Calculations on the reaction RuH(PF3)4* → RuH(PF3)3* + PF3* on Al-terminated RuAl(100) with optB88-vdW//rev-vdW-DF2 (remark: this method puts whole depositions too far uphill; an adsorbate has partly split) yield a ΔE_rxn (species adsorbed separately) of -2.14 eV.
With r2SCAN+rVV10, we obtain for cubic rocksalt (B1) GaN with calcium and tantalum substituting 8.33% and 4.17% of the cations, respectively (zero pressure, one Ga₄₂Ca₄Ta₂N₄₈ SQS) a unit-cell volume per cation site of 19.71 Å^3.
Calculations on the gas-phase reaction SiI → Si + I with a collision-limit estimate on r2SCAN-D4//PBE0-D3(BJ) (remark: not checked against measurements) yield an upper-bound log10 k(p→∞) at 200 °C, with k in s⁻¹ of -18.8, an upper-bound log10 k(p→∞) at 300 °C, with k in s⁻¹ of -12.9 and an upper-bound log10 k(p→∞) at 400 °C, with k in s⁻¹ of -8.8.
Calculations on the gas-phase reaction TaCl4(Me-amd) → TaCl4 + Me-amd (Me-amd: N,N'-dimethylacetamidinato) with ωB97M(2)//PBE0-D3(BJ) (remark: not checked against measurements) yield a bond-breaking enthalpy at 298 K of 400.2 kJ mol⁻¹.
Calculations on CH2F2 adsorbed on bare TiN(100) (coverage 0.86 per nm², intact) with r2SCAN+rVV10 (remark: this method missed its lab check; the program warned about an electronic state) yield an adsorption energy, negative when adsorption is favourable of -0.51 eV.
Calculations on F on O's site in amorphous In-Ga-Zn oxide (In:Ga:Zn = 4:1:1) (at an O site originally bonded to Ga at 1.85 Å, Ga at 1.87 Å, In at 2.13 Å, Fermi level at the conduction band minimum, against ½F2 and ½O2) with DFT (r2SCAN) (remark: a learned potential made the glass; not checked against measurements; one site in one model) yield a defect formation energy E^f[X^q] for q = +1 of -1.06 eV.
Calculations on Pb on Si's site in beta-Si3N4 (P63/m) (net spin 0 μB at charge 0 and 1 μB at charge -1) with HISS (remark: one charge is never the lowest (negative U)) yield a configuration-coordinate difference ΔQ between the q = 0 and q = -1 equilibrium geometries of 1.61 amu^½ Å and a largest atomic displacement between the 0 and -1 charge states of 0.17 Å.
With binary-encounter-Bethe (BEB) theory on Hartree-Fock orbitals with an ωB97M-V threshold, we obtain for gaseous CoF(CO) (name: carbonylfluorocobalt) (remark: not checked against measurements; Hartree-Fock's electronic state may differ from DFT's) a peak total electron-impact ionisation cross-section of 6.22 Å² and an electron energy E_max at peak ionization cross section of 112 eV.